Relaxed structures from a DFT study of interstitial O near the interface of SiO2 on Si0.75Ge0.25(001) strained to Si

They can include metastable forms and reference structures, such as a clean host or a free molecule. Learned potentials proposed many of the starting structures, and made any amorphous part.

A periodic cell (Ge20H6O70Si113, charge -1, net moment 1 μB), relaxed in HSE06:
209
Lattice="10.8886 0 0 0 10.8886 0 0.5327 0.1803 30.2467" pbc="T T T"
O 2.835 8.178 0.214
O 8.325 2.698 0.275
Si 1.672 7.098 0.648
Si 3.979 9.289 0.641
Si 1.268 1.274 0.684
Si 7.248 1.539 0.747
Si 4.46 4.085 0.743
Si 9.452 3.771 0.817
Si 7.471 7.38 0.794
Si 9.157 9.114 0.763
Si 2.824 0.021 1.941
Si 2.851 5.421 1.883
Si 8.337 5.512 1.969
Si 0.108 8.208 1.993
Si 5.6 8.19 1.983
Si 5.711 2.71 2.115
Si 8.297 10.848 2.106
Si 0.06 2.607 2.168
Si 4.204 1.367 3.335
Si 1.519 4.062 3.317
Si 4.223 6.775 3.295
Si 1.49 9.554 3.35
Si 7.025 4.136 3.409
Si 9.707 6.798 3.379
Si 6.868 9.548 3.424
Si 9.623 1.284 3.515
Si 2.885 2.748 4.71
Si 2.884 8.174 4.667
Si 8.31 8.18 4.713
Si 8.333 2.753 4.79
Ge 0.154 5.402 4.756
Ge 5.554 5.431 4.753
Ge 0.136 10.823 4.835
Ge 5.508 10.893 4.8
Ge 1.546 6.827 6.128
Ge 6.958 6.833 6.149
Ge 1.528 1.392 6.153
Ge 6.937 1.404 6.169
Si 4.201 4.066 6.154
Si 9.681 4.055 6.185
Si 4.163 9.489 6.157
Si 9.623 9.473 6.184
Si 5.557 2.75 7.545
Si 2.881 5.438 7.533
Si 8.318 5.424 7.519
Si 11.012 8.149 7.524
Si 5.554 8.183 7.532
Si 2.853 10.868 7.532
Si 8.302 10.878 7.535
Si 0.139 2.721 7.56
Si 4.194 1.377 8.865
Si 9.644 1.363 8.905
Si 1.527 4.064 8.888
Si 6.959 4.077 8.888
Si 4.211 6.821 8.903
Si 9.66 6.789 8.873
Si 1.484 9.507 8.877
Si 6.928 9.529 8.886
Si 8.304 8.157 10.209
Si 2.893 2.734 10.261
Si 8.307 2.739 10.276
Ge 5.582 5.43 10.278
Ge 11.013 5.401 10.259
Si 2.855 8.194 10.26
Ge 5.535 10.905 10.258
Ge 11 10.852 10.282
Si 9.602 9.466 11.634
Ge 1.539 1.365 11.663
Ge 6.901 1.413 11.691
Si 4.228 4.061 11.681
Si 9.659 4.059 11.684
Ge 1.519 6.791 11.662
Ge 6.981 6.826 11.683
Si 4.168 9.561 11.662
Si 11.04 2.715 13.022
Si 2.92 5.429 13.046
Si 10.94 8.101 12.996
Si 5.553 8.229 12.975
Si 8.232 10.816 12.971
Si 5.546 2.779 13.145
Si 8.339 5.423 13.077
Si 2.864 10.895 13.113
Si 9.614 1.288 14.227
Si 1.427 9.428 14.299
Si 1.554 4.056 14.371
Si 4.267 6.883 14.352
Si 6.877 9.519 14.399
Si 4.191 1.41 14.529
Si 6.98 4.134 14.486
Si 9.643 6.795 14.477
Si 10.902 10.752 15.56
Si 8.379 2.646 15.673
Si 2.81 8.155 15.685
Ge 11.094 5.406 15.783
Ge 5.777 5.751 15.82
Si 8.255 8.207 15.774
Si 3.033 2.978 15.888
Ge 5.578 10.903 15.876
O 1.077 0.873 16.286
Si 10.089 3.605 16.944
Si 4.208 4.599 17.04
Si 9.412 9.745 17.046
Si 7.298 1.151 17.114
Si 1.812 6.569 17.1
Si 3.964 9.603 17.083
Si 0.837 2.01 17.414
O 2.338 2.63 17.382
Ge 6.928 7.184 17.487
O 3.025 5.595 17.606
O 8.373 10.898 17.596
H 3.026 10.539 17.758
O 5.014 3.956 18.293
H 9.663 3.983 18.301
O 9.996 8.945 18.345
O 6.786 1.996 18.403
O 1.097 7.203 18.411
Si 5.33 8.57 18.628
O 0.388 1.26 18.761
Si 6.309 3.391 19.068
O 7.544 4.451 19.058
O 9.585 6.413 19.141
Si 10.622 7.672 19.137
Si 8.01 5.996 19.331
O 5.928 9.864 19.446
O 4.742 7.54 19.761
Si 10.946 1.271 20.341
O 9.343 1.199 20.602
O 5.832 3.113 20.563
O 11.01 8.173 20.614
O 0.677 2.63 20.926
O 7.727 6.267 20.9
O 0.705 10.798 20.943
O 4.64 0.803 20.986
Si 5.644 10.431 20.953
O 3.261 2.993 21.221
Si 4.577 7.68 21.382
Si 4.714 2.353 21.451
O 7.049 10.955 21.515
Si 10.909 9.472 21.582
O 1.615 4.98 21.702
O 3.058 7.274 21.748
Si 8.604 0.33 21.775
Si 1.802 3.359 21.825
O 4.946 9.212 21.756
O 9.336 9.773 21.808
O 5.561 6.691 22.175
Si 7.043 6.08 22.369
Si 2.336 6.11 22.615
O 6.966 4.531 22.831
O 5.207 2.54 22.971
O 0.745 9.18 22.974
O 8.809 1.138 23.133
O 1.579 2.8 23.314
O 3.486 5.326 23.429
O 7.845 6.902 23.482
O 1.305 6.746 23.669
Si 6.22 3.477 23.825
H 2.019 3.192 24.074
Si 0.632 8.124 24.192
O 7.232 2.543 24.64
O 10.001 7.844 24.562
Si 8.287 1.299 24.661
O 5.64 10.279 24.816
O 5.363 4.332 24.901
Si 3.957 5.109 24.949
Si 8.534 7.284 24.902
O 7.797 10.815 25.253
O 9.567 1.789 25.515
O 1.392 8.722 25.459
O 2.787 4.168 25.572
O 4.068 6.487 25.736
O 7.699 8.361 25.71
O 8.738 5.895 25.754
Si 6.692 9.68 25.955
H 2.959 10.512 26.307
O 0.8 2.798 26.549
O 5.38 8.688 26.453
Si 2.12 9.391 26.734
Si 10.168 2.36 26.866
Si 2.076 3.671 26.926
Si 4.423 7.55 26.92
Si 8.952 5.285 27.228
O 9.334 3.703 27.278
O 3.016 8.214 27.422
O 6.896 10.329 27.508
O 3.112 2.741 27.718
O 5.432 4.053 27.783
O 1.667 4.943 27.824
O 0.989 9.967 27.755
O 10.231 1.201 28.019
O 10.168 6.102 27.966
O 5.236 1.396 28.111
O 7.584 5.516 28.055
O 5.117 6.661 28.103
Si 4.572 2.818 28.374
Si 6.038 5.399 28.466
Si 6.162 0.199 28.683
Si 10.939 10.816 28.747
Si 0.566 5.59 28.803
O 9.874 9.797 29.445
O 1.325 6.761 29.615
H 7.706 7.344 29.611
O 5.207 10.097 29.565
O 7.207 0.931 29.701
O 10.916 4.458 29.828
O 0.902 0.435 30.029
H 2.373 2.428 30.009
O 4.398 3.145 29.956
O 5.957 5.241 30.09

A periodic cell (Ge20H6O70Si113, charge -2), relaxed in HSE06:
209
Lattice="10.8886 0 0 0 10.8886 0 0.5327 0.1803 30.2467" pbc="T T T"
O 2.819 8.2 0.215
O 8.305 2.724 0.301
Si 1.66 7.104 0.617
Si 3.949 9.334 0.619
Si 1.289 1.305 0.704
Si 4.437 4.083 0.676
Si 9.165 9.138 0.746
Si 7.232 1.563 0.774
Si 9.427 3.799 0.835
Si 7.47 7.405 0.756
Si 2.831 5.413 1.85
Si 5.591 8.214 1.939
Si 2.82 0.042 1.969
Si 8.312 5.544 1.973
Si 0.1 8.213 1.981
Si 5.689 2.75 2.107
Si 8.294 10.86 2.107
Si 10.925 2.617 2.172
Si 4.203 1.393 3.342
Si 1.505 4.071 3.31
Si 4.212 6.784 3.254
Si 1.475 9.562 3.349
Si 7.004 4.162 3.41
Si 9.697 6.814 3.377
Si 6.857 9.552 3.407
Si 9.612 1.291 3.523
Si 2.877 8.176 4.649
Si 2.871 2.762 4.711
Ge 5.531 5.455 4.746
Si 8.297 8.191 4.709
Si 8.315 2.767 4.785
Ge 0.141 5.41 4.75
Ge 0.123 10.828 4.84
Ge 5.506 10.902 4.792
Ge 1.538 6.834 6.12
Ge 6.945 6.843 6.146
Si 4.155 9.494 6.144
Ge 1.518 1.398 6.153
Ge 6.928 1.411 6.169
Si 4.187 4.08 6.152
Si 9.668 4.063 6.18
Si 9.608 9.48 6.186
Si 5.543 2.756 7.541
Si 2.866 5.445 7.534
Si 8.304 5.429 7.516
Si 5.542 8.191 7.53
Si 11.002 8.152 7.519
Si 2.845 10.87 7.527
Si 8.289 10.885 7.539
Si 11.013 2.726 7.558
Si 4.184 1.379 8.862
Si 9.633 1.367 8.908
Si 1.514 4.068 8.888
Si 6.948 4.078 8.886
Si 4.2 6.825 8.903
Si 9.65 6.792 8.87
Si 1.474 9.509 8.874
Si 6.917 9.534 8.889
Si 8.294 8.159 10.21
Si 2.88 2.733 10.259
Si 8.292 2.74 10.279
Ge 5.569 5.428 10.278
Ge 10.999 5.403 10.261
Si 2.842 8.195 10.261
Ge 5.524 10.908 10.262
Ge 10.989 10.852 10.282
Si 9.593 9.466 11.637
Ge 1.53 1.361 11.664
Ge 6.89 1.411 11.7
Si 4.217 4.056 11.682
Si 9.647 4.058 11.685
Ge 1.508 6.79 11.666
Ge 6.972 6.823 11.681
Si 4.157 9.56 11.664
Si 11.029 2.711 13.022
Si 2.909 5.423 13.048
Si 10.932 8.103 13.003
Si 5.542 8.225 12.973
Si 8.224 10.813 12.979
Si 8.326 5.418 13.078
Si 2.853 10.891 13.118
Si 5.527 2.77 13.156
Si 9.611 1.284 14.237
Si 1.421 9.427 14.312
Si 1.545 4.046 14.372
Si 4.26 6.875 14.352
Si 6.864 9.511 14.401
Si 4.174 1.395 14.549
Si 6.965 4.128 14.488
Si 9.631 6.792 14.475
Si 10.888 10.74 15.579
Si 8.361 2.636 15.674
Si 2.809 8.146 15.689
Ge 11.082 5.398 15.775
Ge 5.763 5.742 15.824
Si 8.231 8.189 15.773
Si 3.005 2.96 15.908
Ge 5.559 10.876 15.893
O 1.045 0.835 16.359
Si 10.071 3.603 16.935
Si 4.197 4.581 17.044
Si 9.391 9.721 17.044
Si 7.283 1.134 17.114
Si 1.804 6.555 17.09
Si 3.963 9.564 17.123
O 2.301 2.623 17.399
Si 0.795 2.005 17.453
Ge 6.923 7.164 17.494
O 3.016 5.583 17.601
O 8.362 10.883 17.591
H 3.017 10.51 17.771
O 5.008 3.937 18.287
H 9.657 3.998 18.288
O 9.985 8.925 18.334
O 6.771 1.976 18.398
O 1.09 7.196 18.39
Si 5.346 8.545 18.682
O 11.184 1.32 18.813
O 7.55 4.426 19.006
Si 6.309 3.378 19.066
O 9.587 6.397 19.121
Si 10.619 7.657 19.134
Si 8.012 5.968 19.326
O 5.929 9.874 19.449
O 4.831 7.521 19.842
Si 10.93 1.304 20.418
O 5.843 3.105 20.558
O 11.044 8.168 20.592
O 9.35 1.269 20.788
O 7.694 6.231 20.862
O 0.695 10.803 20.937
O 4.627 0.816 20.966
O 0.714 2.653 20.96
Si 5.647 10.454 20.957
O 3.283 3.03 21.219
Si 4.721 2.361 21.456
Si 4.672 7.687 21.478
O 7.042 11.005 21.505
Si 10.905 9.461 21.57
O 1.645 5.026 21.704
O 9.319 9.734 21.717
Si 1.836 3.41 21.843
O 3.138 7.292 21.801
O 4.961 9.254 21.785
Si 8.592 0.281 21.861
O 5.69 6.77 22.296
Si 7.171 6.077 22.427
Si 2.352 6.152 22.646
O 6.912 4.499 22.768
O 5.209 2.503 22.979
O 0.732 9.196 22.963
O 8.76 0.88 23.322
O 1.631 2.853 23.336
O 3.486 5.334 23.448
O 8.212 6.659 23.433
O 1.304 6.788 23.674
Si 6.224 3.48 23.81
H 2.038 3.286 24.092
Si 0.598 8.159 24.213
O 7.246 2.553 24.618
O 9.998 7.946 24.634
O 7.228 8.543 24.565
Si 8.132 1.198 24.789
O 5.362 4.317 24.898
Si 3.992 5.151 24.962
Si 8.439 7.487 24.987
O 1.467 8.77 25.42
O 7.3 10.893 25.398
O 2.804 4.243 25.614
O 9.432 1.59 25.679
O 8.627 5.928 25.742
O 4.163 6.56 25.689
Si 7.092 9.347 26.092
H 2.961 10.62 26.249
O 5.475 8.853 26.3
O 0.802 2.767 26.451
O 8.292 8.299 26.554
Si 2.18 9.458 26.684
Si 4.563 7.674 26.814
Si 10.168 2.352 26.866
Si 2.076 3.626 26.908
O 9.382 3.727 27.212
Si 8.944 5.324 27.171
O 3.161 8.332 27.348
O 3.136 2.673 27.66
O 5.356 4.14 27.737
O 1.064 9.999 27.749
O 7.012 10.175 27.702
O 1.661 4.835 27.888
O 10.194 6.094 27.929
O 5.372 1.439 28.007
O 5.289 6.793 27.99
O 10.334 1.27 28.093
O 7.63 5.412 28.133
Si 4.611 2.813 28.295
Si 6.059 5.448 28.415
Si 6.2 0.194 28.672
Si 11.016 10.838 28.749
Si 0.556 5.579 28.787
O 9.943 9.833 29.455
O 1.346 6.762 29.572
H 7.731 7.347 29.572
O 5.102 10.223 29.562
O 7.166 0.954 29.763
O 4.452 3.101 29.897
O 10.894 4.508 29.874
O 1.001 0.42 30.04
O 5.862 5.31 30.042
H 2.397 2.492 30.062

A periodic cell (Ge20H6O70Si113, charge +1, net moment 1 μB), relaxed in HSE06:
209
Lattice="10.8886 0 0 0 10.8886 0 0.5327 0.1803 30.2467" pbc="T T T"
O 2.832 8.19 0.202
O 8.339 2.715 0.302
Si 1.677 7.097 0.631
Si 1.283 1.24 0.707
Si 4.394 4.113 0.657
Si 3.948 9.315 0.662
Si 7.257 1.573 0.786
Si 7.465 7.364 0.784
Si 9.156 9.088 0.758
Si 9.464 3.765 0.893
Si 2.825 5.414 1.886
Si 2.827 0.029 1.996
Si 8.328 5.518 1.999
Si 0.102 8.197 1.992
Si 5.595 8.192 1.964
Si 5.677 2.765 2.072
Si 8.302 10.84 2.103
Si 0.072 2.573 2.203
Si 4.215 1.399 3.333
Si 1.509 4.059 3.327
Si 4.212 6.777 3.272
Si 6.997 4.146 3.403
Si 9.706 6.804 3.39
Si 1.474 9.548 3.355
Si 6.862 9.548 3.41
Si 9.617 1.264 3.527
Si 2.883 2.758 4.725
Si 2.878 8.17 4.668
Si 8.304 8.189 4.72
Si 8.315 2.754 4.785
Ge 0.148 5.403 4.768
Ge 5.54 5.45 4.758
Ge 5.514 10.91 4.793
Ge 0.128 10.811 4.859
Ge 1.52 1.397 6.148
Ge 1.54 6.83 6.128
Ge 6.948 6.845 6.142
Si 4.159 9.503 6.136
Ge 6.933 1.409 6.171
Si 4.196 4.081 6.154
Si 9.664 4.059 6.174
Si 9.61 9.475 6.195
Si 2.876 5.448 7.546
Si 8.307 5.433 7.517
Si 5.545 8.199 7.53
Si 11.01 8.153 7.534
Si 2.849 10.874 7.531
Si 8.295 10.89 7.55
Si 11.015 2.729 7.56
Si 5.553 2.764 7.551
Si 4.185 1.389 8.853
Si 9.637 1.378 8.907
Si 1.516 4.073 8.88
Si 6.952 4.095 8.885
Si 4.205 6.839 8.899
Si 9.651 6.795 8.864
Si 1.48 9.52 8.874
Si 6.917 9.54 8.881
Si 8.298 8.169 10.205
Si 2.884 2.744 10.259
Si 8.301 2.762 10.281
Ge 5.575 5.449 10.286
Ge 11.004 5.412 10.258
Si 2.849 8.209 10.267
Ge 5.524 10.919 10.256
Ge 11.001 10.871 10.288
Si 9.596 9.482 11.62
Ge 1.537 1.383 11.665
Ge 6.882 1.44 11.671
Si 4.213 4.076 11.672
Si 9.659 4.075 11.685
Ge 1.508 6.803 11.651
Ge 6.979 6.848 11.678
Si 4.157 9.584 11.66
Si 8.225 10.851 12.94
Si 11.044 2.736 13.035
Si 2.894 5.435 13.042
Si 10.94 8.122 12.989
Si 5.551 8.257 12.97
Si 5.525 2.788 13.142
Si 8.34 5.446 13.072
Si 2.86 10.919 13.126
Si 9.611 1.299 14.209
Si 4.247 6.896 14.312
Si 1.422 9.448 14.296
Si 1.548 4.073 14.401
Si 6.867 9.584 14.367
Si 6.978 4.136 14.451
Si 9.649 6.818 14.465
Si 4.174 1.437 14.55
Si 8.381 2.662 15.648
Si 10.893 10.771 15.562
Si 2.818 8.172 15.663
Si 8.268 8.283 15.702
Ge 11.083 5.433 15.809
Ge 5.734 5.726 15.751
Si 3.01 2.984 15.948
Ge 5.581 10.942 15.89
O 1.054 0.909 16.283
Si 10.064 3.623 16.949
Si 7.307 1.206 17.123
Si 4.208 4.614 17.07
Si 1.828 6.603 17.093
Si 3.966 9.618 17.069
Si 9.401 9.781 17.054
Ge 6.892 7.222 17.295
Si 0.793 2.012 17.444
O 2.297 2.634 17.433
O 3.033 5.628 17.611
O 8.367 10.937 17.606
H 3.019 10.54 17.75
O 5.039 4.029 18.335
H 9.574 3.976 18.292
O 9.98 8.968 18.345
O 6.85 2.103 18.401
O 1.142 7.288 18.392
Si 5.336 8.555 18.589
O 11.185 1.222 18.759
O 9.647 6.393 19.009
Si 6.341 3.47 19.105
Si 8.035 6.125 19.053
Si 10.638 7.688 19.101
O 7.536 4.579 19.163
O 5.955 9.838 19.414
O 4.726 7.533 19.716
Si 10.946 1.232 20.359
O 7.523 6.979 20.386
O 5.877 3.116 20.593
O 10.992 8.136 20.607
O 9.368 1.207 20.757
O 0.739 2.583 20.877
Si 5.679 10.389 20.921
O 0.708 10.75 20.943
O 4.685 0.771 20.967
O 3.309 2.957 21.247
Si 4.621 7.64 21.337
Si 4.762 2.317 21.446
O 8.142 6.297 21.506
O 7.066 10.908 21.528
O 1.648 4.95 21.63
Si 10.918 9.422 21.587
O 3.102 7.247 21.732
O 5.003 9.165 21.747
Si 1.831 3.332 21.789
Si 8.608 0.271 21.852
O 9.356 9.731 21.87
O 5.59 6.626 22.136
Si 2.366 6.066 22.553
Si 6.996 6.099 22.692
O 5.261 2.45 22.98
O 0.757 9.116 22.987
O 6.954 4.533 23.079
O 8.713 0.968 23.298
O 1.556 2.801 23.285
O 3.502 5.254 23.374
O 1.341 6.674 23.637
Si 6.157 3.403 23.926
H 1.927 3.254 24.046
O 7.449 6.964 23.977
Si 0.607 8.013 24.154
O 9.947 7.679 24.408
Si 8.096 1.162 24.768
O 7.152 2.47 24.78
Si 3.887 5.081 24.918
O 5.214 4.182 24.981
Si 8.583 7.214 25.099
O 7.256 10.721 25.187
O 1.254 8.555 25.52
O 2.642 4.26 25.557
O 4.115 6.524 25.588
O 9.326 1.432 25.781
O 8.819 5.802 25.862
O 5.521 8.774 25.997
H 2.742 10.552 25.978
O 8.08 8.375 26.119
Si 6.943 9.527 26.236
O 0.737 2.684 26.433
Si 2.099 9.396 26.61
Si 4.567 7.641 26.664
Si 10.145 2.215 26.916
Si 2.001 3.58 26.867
O 3.245 8.397 27.217
O 9.353 3.579 27.318
Si 8.981 5.16 27.329
O 3.114 2.65 27.57
O 5.29 4.168 27.705
O 6.916 10.215 27.707
O 5.377 6.84 27.83
O 1.102 9.932 27.776
O 1.608 4.776 27.868
O 5.344 1.468 28.027
O 10.352 1.154 28.131
O 7.592 5.359 28.118
O 10.16 6.004 28.075
Si 4.547 2.845 28.276
Si 6.012 5.458 28.38
Si 6.141 0.263 28.76
Si 11.037 10.731 28.8
Si 0.596 5.522 28.863
O 9.934 9.712 29.429
O 1.41 6.732 29.555
H 7.714 7.308 29.6
O 5.106 10.222 29.59
O 7.211 0.969 29.735
O 4.369 3.151 29.863
H 2.346 2.362 29.97
O 10.986 4.454 29.959
O 5.762 5.374 29.988
O 0.971 0.299 30.117

A periodic cell (Ge20H6O69Si113), relaxed in r2SCAN:
208
Lattice="10.8886 0 0 0 10.8886 0 0.5327 0.1803 30.2467" pbc="T T T"
O 2.805 8.172 0.138
O 8.309 2.687 0.245
Si 4.376 4.084 0.639
Si 1.642 7.083 0.587
Si 3.931 9.291 0.612
Si 1.269 1.241 0.694
Si 7.237 1.534 0.748
Si 9.423 3.753 0.842
Si 7.441 7.351 0.766
Si 9.13 9.071 0.757
Si 2.793 5.394 1.842
Si 5.569 8.182 1.938
Si 2.827 0.019 1.954
Si 5.671 2.741 2.042
Si 8.31 5.5 1.973
Si 0.09 8.181 1.968
Si 8.28 10.828 2.09
Si 0.041 2.579 2.165
Si 4.208 1.382 3.319
Si 1.487 4.049 3.312
Si 4.191 6.755 3.251
Si 1.468 9.538 3.333
Si 6.986 4.125 3.391
Si 9.694 6.784 3.375
Si 6.841 9.533 3.402
Si 9.606 1.257 3.511
Si 2.867 8.158 4.646
Si 2.871 2.745 4.701
Ge 5.526 5.43 4.734
Si 8.292 8.173 4.702
Si 8.307 2.739 4.772
Ge 0.135 5.393 4.758
Ge 0.122 10.805 4.831
Ge 5.504 10.896 4.785
Ge 1.515 1.383 6.141
Si 4.186 4.065 6.148
Ge 1.533 6.821 6.122
Ge 6.939 6.826 6.132
Si 4.15 9.486 6.134
Ge 6.928 1.397 6.17
Si 9.656 4.044 6.174
Si 9.607 9.465 6.182
Si 5.549 2.751 7.541
Si 2.87 5.438 7.533
Si 8.3 5.423 7.51
Si 11.004 8.146 7.523
Si 5.545 8.183 7.52
Si 2.843 10.865 7.522
Si 8.295 10.878 7.538
Si 11.015 2.715 7.55
Si 4.185 1.374 8.86
Si 9.64 1.363 8.912
Si 1.515 4.062 8.885
Si 6.949 4.082 8.892
Si 4.207 6.822 8.904
Si 9.651 6.784 8.869
Si 1.477 9.509 8.88
Si 6.918 9.527 8.884
Si 8.303 8.16 10.21
Si 2.887 2.734 10.262
Si 8.306 2.751 10.281
Ge 5.577 5.435 10.291
Ge 11.006 5.401 10.258
Si 2.855 8.199 10.265
Ge 5.528 10.907 10.256
Ge 11.002 10.859 10.295
Si 9.601 9.47 11.641
Ge 1.542 1.373 11.68
Ge 6.893 1.422 11.681
Si 4.221 4.061 11.691
Si 9.667 4.064 11.698
Ge 1.515 6.791 11.657
Ge 6.985 6.836 11.69
Si 4.168 9.571 11.673
Si 11.056 2.729 13.05
Si 10.952 8.105 13.001
Si 5.566 8.25 12.986
Si 8.231 10.842 12.963
Si 2.907 5.432 13.054
Si 8.35 5.438 13.086
Si 2.871 10.909 13.136
Si 5.542 2.772 13.158
Si 9.62 1.292 14.236
Si 4.266 6.891 14.338
Si 1.435 9.432 14.314
Si 1.567 4.068 14.424
Si 6.879 9.57 14.407
Si 6.993 4.129 14.478
Si 9.665 6.805 14.494
Si 4.194 1.417 14.579
Si 10.914 10.763 15.577
Si 8.392 2.656 15.686
Si 2.832 8.162 15.694
Si 8.294 8.275 15.743
Ge 11.101 5.42 15.842
Ge 5.76 5.73 15.783
Ge 5.587 10.921 15.943
Si 3.044 2.981 15.964
O 1.093 0.902 16.283
Si 10.091 3.605 16.988
Si 4.24 4.614 17.094
Si 1.847 6.591 17.125
Si 3.976 9.581 17.136
Si 9.432 9.784 17.088
Si 7.321 1.195 17.165
Ge 6.92 7.222 17.357
Si 0.83 1.994 17.454
O 2.333 2.625 17.46
O 3.061 5.622 17.657
O 8.392 10.934 17.658
H 3.028 10.505 17.819
H 9.634 3.955 18.345
O 5.084 4.038 18.363
O 1.171 7.278 18.437
O 10.012 8.981 18.395
O 6.877 2.088 18.461
Si 5.376 8.547 18.669
O 0.352 1.168 18.765
Si 6.393 3.486 19.129
Si 8.063 6.138 19.131
O 9.674 6.417 19.117
O 7.607 4.573 19.188
Si 10.678 7.706 19.152
O 5.977 9.883 19.437
O 4.869 7.545 19.877
Si 11.004 1.27 20.362
O 7.491 6.957 20.468
O 5.94 3.191 20.636
O 11.061 8.182 20.65
O 9.425 1.285 20.766
O 0.805 2.653 20.797
Si 5.708 10.487 20.923
O 4.703 0.862 20.956
O 0.747 10.809 21.026
O 3.357 3.047 21.258
O 7.096 0.149 21.502
Si 4.804 2.399 21.463
Si 4.751 7.735 21.497
O 1.704 5.047 21.557
Si 10.934 9.467 21.625
Si 1.86 3.424 21.74
O 8.251 6.532 21.675
Si 8.642 0.345 21.841
O 3.222 7.32 21.848
O 5.051 9.301 21.815
O 9.357 9.782 21.838
O 5.743 6.875 22.462
Si 2.417 6.11 22.551
Si 7.171 6.25 22.927
O 5.304 2.521 23
O 7 4.639 23.149
O 0.711 9.135 23.055
O 1.508 2.908 23.228
O 8.743 1.006 23.306
O 3.516 5.224 23.355
O 1.358 6.676 23.628
H 1.899 3.32 24.005
Si 6.201 3.473 23.953
Si 0.527 7.959 24.15
O 9.862 7.553 24.267
Si 8.085 1.17 24.765
O 7.19 2.517 24.796
Si 8.431 7.073 24.847
Si 3.874 5.072 24.912
O 5.237 4.227 25.009
O 7.184 10.741 25.115
O 2.636 4.223 25.533
O 4.046 6.532 25.563
O 1.073 8.448 25.584
O 9.304 1.366 25.809
O 8.67 5.731 25.754
O 7.886 8.286 25.815
H 2.622 10.434 25.865
O 5.384 8.816 25.967
Si 6.854 9.508 26.125
O 0.71 2.67 26.429
Si 1.985 9.332 26.594
Si 4.485 7.642 26.657
Si 10.115 2.203 26.922
Si 1.992 3.552 26.856
Si 8.927 5.151 27.244
O 3.143 8.355 27.22
O 9.295 3.566 27.263
O 3.113 2.612 27.539
O 6.922 10.157 27.62
O 5.273 4.15 27.679
O 1.618 4.761 27.85
O 5.338 6.837 27.79
O 1.044 9.95 27.759
O 10.157 5.995 27.913
O 5.359 1.433 27.97
O 7.568 5.378 28.084
O 10.323 1.18 28.167
Si 4.552 2.807 28.248
Si 5.983 5.453 28.354
Si 6.151 0.208 28.698
Si 0.553 5.523 28.791
Si 10.996 10.736 28.815
O 9.89 9.71 29.419
O 1.345 6.739 29.504
O 5.102 10.163 29.512
H 7.696 7.307 29.576
O 7.22 0.906 29.684
O 4.384 3.099 29.837
H 2.299 2.355 29.926
O 10.891 4.456 29.861
O 5.729 5.362 29.958
O 0.956 0.276 30.121
